Computed values

Within r2SCAN meta-GGA, Pd3Rh3V2 (space group Pmmm, #47) is found to have a spontaneous magnetization of 0.027 T and a DOS spin polarization at EF of 44 %.
palladium diphosphide (PdP2) (space group Pa-3, #205) was studied in r2SCAN meta-GGA, where its bulk-to-shear modulus ratio equals 1.54, its longitudinal elastic wave velocity (vl) equals 6.93 km/s, its sound velocity vT (shear mode) equals 4.09 km/s, its mean sound velocity vm equals 4.53 km/s, its θD equals 538 K and its minimum lattice thermal conductivity κ_min equals 1.3 W/(m K).